{"formula": "gaseous Ni(EtCp)", "case": "name: (ethylcyclopentadienyl)nickel", "xc": "ωB97M-V//ωB97X-D3(BJ)", "remark": "a ground state's spin is unsure", "weight of Ni-centered 4s orbitals in the relaxed anion's excess-electron orbital [%]": 74, "proportion of the added electron's orbital lying outside the occupied shells of the free atoms at the optimized anion geometry [%]": 21, "rms radius of the added electron's orbital at the anion equilibrium geometry [Å]": 2.3}
{"formula": "gaseous Ni(OAc)", "case": "name: (acetato)nickel", "xc": "ωB97M-V//ωB97X-D3(BJ)", "remark": "a ground state's spin is unsure", "weight of Ni-centered 4s orbitals in the relaxed anion's excess-electron orbital [%]": 73, "weight of O-centered 2p orbitals in the relaxed anion's excess-electron orbital [%]": 6, "proportion of the added electron's orbital lying outside the occupied shells of the free atoms at the optimized anion geometry [%]": 18, "rms radius of the added electron's orbital at the anion equilibrium geometry [Å]": 2.2}